Simulation summary

HSE06 hybrid DFT predicts that the (10-14) face of rhombohedral Ba2CaB6O12 (R-3c) (top layer O (out of BaO), then Ba (out of BaO) and B, from the bulk band edges) has an ionisation energy of 7.87 eV. r2SCAN meta-GGA predicts that the (101) face of tetragonal ordered Mg0.5Zn1.5Hf (P4/mmm) (top layer Zn (out of MgZn), then HfZn) has an electron work function of 4.15 eV. r2SCAN meta-GGA gives migration of the fluorine interstitial in SnO2 (rutile, q=+1) (remark: this method missed its lab check) a barrier height for migration in the [1 1 0] direction of 1.61 eV. r2SCAN with HSE06 band edges predicts that oxygen on the phosphorus site in monoclinic Zn2Ge2AsP3 (C2) (site multiplicity 2, Wyckoff letter b, coordinates 0, 0.76, 0.5) has a (-/+) charge transition level above the VBM of 0.67 eV and a (-/+) charge transition level below the CBM of 1.13 eV. HSE06 hybrid DFT gives the (110) face of cubic ordered Cd0.75Zn0.25Se (P-43m) (top layer Se, then 2 Cd, from the bulk band edges) a conduction band minimum below the vacuum level of 4.56 eV. r2SCAN+rVV10 with HSE06 band edges predicts that aluminum on the tin site in monoclinic ordered SnTe0.5S1.5 (C2/m) (atomic position 4i: 0.25, 0, 0.5) has a no. of unpaired e⁻ (charge 0) of 1 and a no. of unpaired e⁻ (charge -1) of 0.00. r2SCAN meta-GGA gives the (0001) surface of SrRhTeO6 (P312) (ending in half a plane of Sr over 3 O) an isotropic part of the surface stress tensor (positive for tension) of -1.0 N/m. r2SCAN meta-GGA predicts that the (110) surface of Al8Si (I4/mmm) (ending in 3 Al over Al2Si) has a surface energy of 1.11 J/m2. r2SCAN+rVV10 predicts that the (01-11) surface of Bi2Se (P-3m1) (ending in Se over Bi) has an outward relaxation of surface Se atoms relative to the slab center of -0.30 Å. r2SCAN+rVV10 with HSE06 band edges gives nitrogen on the tellurium site in orthorhombic BaYCuTe2Se (Cmcm) (remark: further charges may be stable) an emission FWHM at 300 K for electron capture in charge state 0 of 0.32 eV. r2SCAN with HSE06 band edges predicts that tin on the bismuth site in orthorhombic Bi2O2(SeO4) (Ccce) (remark: further charges may be stable) has a (-/+) charge transition level above the VBM of 2.26 eV and a (-/+) charge transition level below the CBM of 1.27 eV. r2SCAN meta-GGA gives a neutral Nd vacancy in NdCrS3 (Pnma) (Nd-rich) an E_f (unrelaxed) of 7.56 eV.